DFT results

compound, space group, case, method, remark, result, measured
Al3 As1 N1 P1, "P3m1, trigonal", -, PET-MAD-S 1.6 (machine-learned potential), -, energy of formation -0.62 eV per atom, -
Ge5Sn, I-4m2, +1.5% uniaxial strain along [001], GFN1-xTB (tight binding), -, "energy relative to the unstrained cell 1.092 meV/atom; uniaxial stress, positive in tension 0.918 GPa", -
Fe1 Nb1 O4, "Cmmm, orthorhombic", -, PBE, -, hole mass (harmonic mean over directions) 1.009 m_e; largest spin moment on one atom 4.063 μB, -
O6 Sn2 Ti1 Zr1, "P4/mmm, tetragonal", -, PBEsol, -, hole mass (harmonic mean over directions) 0.336 m_e, -
HfIn, Pm-3m, -, LDA (VWN), -, calculated band gap 0.00 eV, -
chalcopyrite AgAlSe₂, -, -, r2SCAN, -, lowest optical phonon at the zone centre (negative if imaginary) 27.80 cm⁻¹, -
Mo1 W2, "Cmme, orthorhombic", +1.2% equibiaxial strain in (001), PBEsol, -, density of states within about 0.2 eV of the Fermi level 0.505 states/eV per atom, -
AgAu2Pt, F-43m, -, r2SCAN, -, density of states within about 0.2 eV of the Fermi level 0.306 states/eV per atom; mean Fermi velocity 9.482 10⁵ m/s, -
Al1 As4 B3, "Imm2, orthorhombic", -, PBE+D3(BJ), -, density 3.920 g/cm³; mean distance to the nearest neighbour 2.011 Å; lattice constant a 3.516 Å; lattice constant b 13.82 Å; lattice constant c 6.262 Å; mean distance from the As site to its first shell of neighbours 2.013 Å, -
SiSe2, P63/mmc, -, rSCAN, doubtful, density of states within about 0.4 eV of the Fermi level 0.745 states/eV per atom, -
Cr2 S4 Ti1, "C2/m, monoclinic", "ε_[001] = -1%, uniaxial", PBEsol, -, volume 15.9 Å³ per atom, -
C7 Si6 Sn1, "R3m, rhombohedral", +1% equibiaxial strain in (0001), GFN1-xTB (tight binding), -, calculated band gap 2.05 eV, -
Al1 In1 O3, "R3c, rhombohedral", +1.5% equibiaxial strain in (0001), PBE0@PBE, -, calculated band gap 4.35 eV, -
Sr2TiCoO6, P4/mmm, +1.5% uniaxial strain along [001], CHGNet 0.3.0 (machine-learned potential), -, "energy relative to the unstrained cell 0.915 meV/atom; uniaxial stress, positive in tension 1.575 GPa", -
rhombohedral BiI₃, -, -, PET-OMat-S+D3(BJ) (machine-learned potential), -, energy of formation -0.79 eV per atom, "formation enthalpy = -36 kcal/mol (AsI3 type, 298 K)"
B20 RuSi, -, -, MACE-MPA-0 (machine-learned potential), -, shear modulus (Hill average) 115.6 GPa; Young's modulus (Hill average) 289.6 GPa; elastic constant C11 300.3 GPa; elastic constant C12 142.5 GPa; elastic constant C44 149.3 GPa; Poisson's ratio (Hill average) 0.253, -